DFT results

We ran r²SCAN on monoclinic Na2Sr2Ti4VSi2O16(PO4) (Pc, no. 7) and found that its theoretical least direct gap is 3.39 eV.
We ran Boltzmann equation in PET-MAD (on a structure that the potential relaxed and DFT didn't) on MgAgAs-type TiPtGe (temperature: 300) and found that its mean lattice thermal conductivity at 300 K by the Boltzmann equation in a learned potential is 27.10 W/(m K), its lattice thermal conductivity in its best direction at 300 K by the Boltzmann equation in a learned potential is 27.10 W/(m K), its lattice thermal conductivity in its worst direction at 300 K by the Boltzmann equation in a learned potential is 27.1 W/(m K), its ratio of the best direction's lattice thermal conductivity to the worst's at 300 K by the Boltzmann equation in a learned potential is 1.00, its mean lattice thermal conductivity with one isotope of each element at 300 K by the Boltzmann equation in a learned potential is 27.90 W/(m K) and its mean width of the phonons, as a share of their frequency, at 300 K by the Boltzmann equation in a learned potential is 0.5 %.